Formula & System & Functional & Remark & Result \\
\hline
the gas-phase ligand exchange WO2Cl2 + Ga(CH3)3 → WO2(CH3)Cl + Ga(CH3)2Cl & - & ωB97M-V//ωB97X-D3(BJ) & not checked against measurements & ΔH of reaction at 298 K -35.1 kJ/mol; reaction Gibbs energy Δ_rG at 100 °C and 1 bar -38.4 kJ/mol; reaction Gibbs energy Δ_rG at 200 °C and 1 bar -39.6 kJ/mol; reaction Gibbs energy Δ_rG at 300 °C and 1 bar -41.0 kJ/mol; reaction Gibbs energy Δ_rG at 400 °C and 1 bar -42.4 kJ/mol \\
gas-phase addition Ta((CH3)3CN)(N(CH3)2)3 + BCl3 → Ta(BCl2NC(CH3)3)(N(CH3)2)3Cl & - & PBE0-D3(BJ)//ωB97X-D3(BJ) & not checked against measurements; a species has a lower, rearranged form & ΔH of reaction at 298 K -170.3 kJ/mol \\
gas-phase ligand exchange Sc(acac)3 + BH3 → ScH(acac)2 + BH2OC(CH3)(CHC(CH3)(O)) & acac: acetylacetonate & ωB97M-V//ωB97X-D3(BJ) & not checked against measurements & ΔH of reaction at 298 K 72.0 kJ/mol; reaction Gibbs energy Δ_rG at 100 °C and 1 bar 61.8 kJ/mol; reaction Gibbs energy Δ_rG at 200 °C and 1 bar 58.4 kJ/mol; reaction Gibbs energy Δ_rG at 300 °C and 1 bar 55.0 kJ/mol; reaction Gibbs energy Δ_rG at 400 °C and 1 bar 51.6 kJ/mol \\
homogeneous gas reaction in which MoO2(C2H5)Cl and Zn(C2H5)2 swap ligands to yield MoO2(C2H5)2 and Zn(C2H5)Cl & - & PW6B95-D3(BJ)//ωB97X-D3(BJ) & not checked against measurements & ΔH of reaction at 298 K -28.0 kJ/mol \\
gas-phase protolysis TaH2Cp2I + HI → TaHCp2I2 + H2 & - & ωB97M-V//ωB97X-D3(BJ) & this method missed its lab check on transition metals' reaction enthalpies & ΔH of reaction at 298 K -68.0 kJ/mol; reaction Gibbs energy Δ_rG at 100 °C and 1 bar -61.0 kJ/mol; reaction Gibbs energy Δ_rG at 200 °C and 1 bar -59.1 kJ/mol; reaction Gibbs energy Δ_rG at 300 °C and 1 bar -57.4 kJ/mol; reaction Gibbs energy Δ_rG at 400 °C and 1 bar -55.7 kJ/mol \\
gas-phase protolysis Ti(N(CH3)2)4 + (CH3)2NNH2 → Ti(CH3N(CH3)NH)(N(CH3)2)3 + HN(CH3)2 & - & r²SCAN-D4//ωB97X-D3(BJ) & the same calculation in ωB97M-V missed its lab check on transition metals' reaction enthalpies & ΔH of reaction at 298 K -20.9 kJ/mol \\
gas-phase reaction MoO2(acac)2 + SiH3NHSiH3 → MoO2(N(SiH3)2)(acac) + Hacac & second reactant: a molecular model of an imide bridge; surface modeled: silicon nitride; Hacac: acetylacetone (enol), acac: acetylacetonate & PW6B95-D3(BJ)//ωB97X-D3(BJ) & not checked against measurements & ΔH of reaction at 298 K 44.1 kJ/mol \\
the gas-phase silylation ZrF4 + SiHCl3 → Zr(SiCl3)F3 + HF & - & r²SCAN-D4//ωB97X-D3(BJ) & not checked against measurements; an atom bridges the metal and another atom in the product & ΔH of reaction at 298 K 219.7 kJ/mol \\
reaction of SiBr4 with CH3CH2OH to form SiBr3OCH2CH3 and HBr in the gas phase & - & CCSD(T)//ωB97X-D3(BJ) & - & ΔH of reaction at 298 K -41.0 kJ/mol \\
bimolecular gas-phase insertion step SiCl2 + W(CH3)6 → W(SiCl2CH3)(CH3)5 & - & r²SCAN-D4//ωB97X-D3(BJ) & the same calculation in ωB97M-V missed its lab check on transition metals' reaction enthalpies & ΔH of reaction at 298 K -234.7 kJ/mol \\
gas-phase reaction MoO2Br2 + CH3C(O)OH → MoO2(CH3C(O)O)Br + HBr & - & PW6B95-D3(BJ)//ωB97X-D3(BJ) & the same calculation in ωB97M-V missed its lab check on transition metals' reaction enthalpies & ΔH of reaction at 298 K 17.7 kJ/mol \\
the gas-phase ligand exchange IrF6 + In(CH3)3 → Ir(CH3)F5 + In(CH3)2F & - & ωB97M-V//ωB97X-D3(BJ) & not checked against measurements; strong spin-orbit coupling is left out & ΔH of reaction at 298 K -123.8 kJ/mol; reaction Gibbs energy Δ_rG at 100 °C and 1 bar -132.3 kJ/mol; reaction Gibbs energy Δ_rG at 200 °C and 1 bar -134.3 kJ/mol; reaction Gibbs energy Δ_rG at 300 °C and 1 bar -136.3 kJ/mol; reaction Gibbs energy Δ_rG at 400 °C and 1 bar -138.1 kJ/mol \\
homogeneous gas reaction in which HfH3Cl and SiH4 swap ligands to yield HfH4 and SiH3Cl & - & ωB97M-V//ωB97X-D3(BJ) & not checked against measurements & ΔH of reaction at 298 K 135.6 kJ/mol; reaction Gibbs energy Δ_rG at 100 °C and 1 bar 136.1 kJ/mol; reaction Gibbs energy Δ_rG at 200 °C and 1 bar 136.2 kJ/mol; reaction Gibbs energy Δ_rG at 300 °C and 1 bar 136.3 kJ/mol; reaction Gibbs energy Δ_rG at 400 °C and 1 bar 136.4 kJ/mol \\
protonolysis reaction SnCl4 + CH3C(O)OH → Sn(CH3C(O)O)Cl3 + HCl in the gas phase & - & ωB97M-V//ωB97X-D3(BJ) & - & ΔH of reaction at 298 K 20.1 kJ/mol; reaction Gibbs energy Δ_rG at 100 °C and 1 bar 25.5 kJ/mol; reaction Gibbs energy Δ_rG at 200 °C and 1 bar 27.2 kJ/mol; reaction Gibbs energy Δ_rG at 300 °C and 1 bar 28.8 kJ/mol; reaction Gibbs energy Δ_rG at 400 °C and 1 bar 30.5 kJ/mol \\
homogeneous gas reaction in which BBr3 and TiCl4 swap ligands to yield BBr2Cl and TiBrCl3 & - & r²SCAN-D4//ωB97X-D3(BJ) & not checked against measurements & ΔH of reaction at 298 K -11.5 kJ/mol \\
gas-phase reaction CH3CH2NCH2 → C2H4 + CH2NH & - & CCSD(T)//PBE0-D3(BJ) & not checked against measurements & molar reaction enthalpy at 298 K 87.4 kJ/mol \\
the gas-phase abstraction Al(N(CH3)2)3 + NH2 → Al(CH3NCH2)(N(CH3)2)2 + NH3 & - & ωB97M-V//ωB97X-D3(BJ) & - & ΔH of reaction at 298 K -70.3 kJ/mol; reaction Gibbs energy Δ_rG at 100 °C and 1 bar -77.9 kJ/mol; reaction Gibbs energy Δ_rG at 200 °C and 1 bar -80.2 kJ/mol; reaction Gibbs energy Δ_rG at 300 °C and 1 bar -82.5 kJ/mol; reaction Gibbs energy Δ_rG at 400 °C and 1 bar -84.9 kJ/mol \\
the gas-phase protolysis Hf(CH3O)2(NH2)2 + NH3 → Hf(CH3O)(NH2)3 + CH3OH & - & ωB97M-V//ωB97X-D3(BJ) & this method missed its lab check on transition metals' reaction enthalpies & ΔH of reaction at 298 K 72.8 kJ/mol; reaction Gibbs energy Δ_rG at 100 °C and 1 bar 69.4 kJ/mol; reaction Gibbs energy Δ_rG at 200 °C and 1 bar 67.5 kJ/mol; reaction Gibbs energy Δ_rG at 300 °C and 1 bar 65.3 kJ/mol; reaction Gibbs energy Δ_rG at 400 °C and 1 bar 62.9 kJ/mol \\
protonolysis reaction Co(CH2CHCH2)(CO)3 + HN(CH3)2 → Co(N(CH3)2)(CO)3 + CH3CHCH2 in the gas phase & - & r²SCAN-D4//ωB97X-D3(BJ) & the same calculation in ωB97M-V missed its lab check on transition metals' reaction enthalpies; a ground state's spin is unsure & ΔH of reaction at 298 K 84.4 kJ/mol \\
protonolysis reaction ScBr3 + HN(CH3)2 → Sc(N(CH3)2)Br2 + HBr in the gas phase & - & PW6B95-D3(BJ)//ωB97X-D3(BJ) & the same calculation in ωB97M-V missed its lab check on transition metals' reaction enthalpies & ΔH of reaction at 298 K 78.6 kJ/mol \\
the gas-phase protolysis Al(CH3O)(CH3)2 + CH3OH → Al(CH3O)2(CH3) + CH4 & - & ωB97M-V//ωB97X-D3(BJ) & - & ΔH of reaction at 298 K -137.3 kJ/mol; reaction Gibbs energy Δ_rG at 100 °C and 1 bar -126.8 kJ/mol; reaction Gibbs energy Δ_rG at 200 °C and 1 bar -123.5 kJ/mol; reaction Gibbs energy Δ_rG at 300 °C and 1 bar -120.0 kJ/mol; reaction Gibbs energy Δ_rG at 400 °C and 1 bar -116.3 kJ/mol \\
gas-phase abstraction Rh(EtCp)(chd) + OH → Rh(cyclo[C(CH2CH2)CHCHCHCH])(chd) + H2O & chd: 1,3-cyclohexadiene & r²SCAN-D4//ωB97X-D3(BJ) & the same calculation in ωB97M-V missed its lab check on transition metals' reaction enthalpies & ΔH of reaction at 298 K -78.5 kJ/mol \\
the gas-phase protolysis Mo((CH3)3CN)2Cl2 + N2H4 → Mo((CH3)3CN)2(NH2NH)Cl + HCl & - & r²SCAN-D4//ωB97X-D3(BJ) & the same calculation in ωB97M-V missed its lab check on transition metals' reaction enthalpies & ΔH of reaction at 298 K 39.5 kJ/mol \\
protonolysis reaction Ga(CH3)3 + CH3C(O)OH → Ga(CH3C(O)O)(CH3)2 + CH4 in the gas phase & - & PBE0-D3(BJ)//ωB97X-D3(BJ) & - & ΔH of reaction at 298 K -154.0 kJ/mol \\
reaction of Ta(CH3)(NH2)2Cl2 with NH3 to form Ta(NH2)3Cl2 and CH4 in the gas phase & - & CCSD(T)//ωB97X-D3(BJ) & the same calculation in ωB97M-V missed its lab check on transition metals' reaction enthalpies & ΔH of reaction at 298 K -105.0 kJ/mol \\
reaction CoCl2(g) + SiH2Cl2(g) → Co(SiHCl2)Cl(g) + HCl(g) & - & ωB97M-V//ωB97X-D3(BJ) & not checked against measurements; a ground state's spin is unsure; an atom bridges the metal and another atom in the product & ΔH of reaction at 298 K 142.2 kJ/mol; reaction Gibbs energy Δ_rG at 100 °C and 1 bar 137.4 kJ/mol; reaction Gibbs energy Δ_rG at 200 °C and 1 bar 136.2 kJ/mol; reaction Gibbs energy Δ_rG at 300 °C and 1 bar 134.9 kJ/mol; reaction Gibbs energy Δ_rG at 400 °C and 1 bar 133.5 kJ/mol \\
gas-phase abstraction Ru(C2H5)Cp(CO)2 + Br → Ru(CH3CH)Cp(CO)2 + HBr & - & PW6B95-D3(BJ)//ωB97X-D3(BJ) & the same calculation in ωB97M-V missed its lab check on transition metals' reaction enthalpies & ΔH of reaction at 298 K 37.7 kJ/mol \\
gas-phase insertion Pt(MeCp)(CH3)3 + SiF2 → Pt(SiF2CH3)(MeCp)(CH3)2 & - & PBE0-D3(BJ)//ωB97X-D3(BJ) & the same calculation in ωB97M-V missed its lab check on transition metals' reaction enthalpies & ΔH of reaction at 298 K -297.8 kJ/mol \\
gas-phase protolysis RhCp(CO)2 + CH3C(O)OH → Rh(CH3C(O)O)(CO)2 + CpH & - & ωB97M-V//ωB97X-D3(BJ) & this method missed its lab check on transition metals' reaction enthalpies & ΔH of reaction at 298 K 58.1 kJ/mol; reaction Gibbs energy Δ_rG at 100 °C and 1 bar 61.9 kJ/mol; reaction Gibbs energy Δ_rG at 200 °C and 1 bar 63.1 kJ/mol; reaction Gibbs energy Δ_rG at 300 °C and 1 bar 64.3 kJ/mol; reaction Gibbs energy Δ_rG at 400 °C and 1 bar 65.6 kJ/mol \\
the gas-phase protolysis Ir(cod)Cp + N2H4 → Ir(NH2NH)(cod) + CpH & cod: 1,5-cyclooctadiene & PBE0-D3(BJ)//ωB97X-D3(BJ) & the same calculation in ωB97M-V missed its lab check on transition metals' reaction enthalpies & ΔH of reaction at 298 K 143.9 kJ/mol \\
the gas-phase addition RuOF4 + SiH2Cl2 → Ru(SiH2ClO)ClF4 & - & r²SCAN-D4//ωB97X-D3(BJ) & not checked against measurements; spin-contaminated; a species has a lower, rearranged form & ΔH of reaction at 298 K -5.5 kJ/mol \\
homogeneous gas reaction in which ZnH(C2H5) and SiH4 swap ligands to yield ZnH2 and SiH3CH2CH3 & - & r²SCAN-D4//ωB97X-D3(BJ) & not checked against measurements & ΔH of reaction at 298 K -20.1 kJ/mol \\